DFT results

* O2 on an otherwise clean Nb(110) surface, coverage 0.81 per nm², reacted: split into 2 × O (on Nb), 1 O-O bond opened: r2SCAN+rVV10 dispersion component of the adsorption energy from the nonlocal correlation functional -0.16 eV